First-principles data

monoclinic ZrSiGeO6 in #3 by MACE-MPA-0 (machine-learned potential) (remark: doubtful: the cell and its end members may not have kept one structure) -> energy of mixing from ZrSi2O6 and ZrGe2O6 in the C222 structure 9.91 meV/atom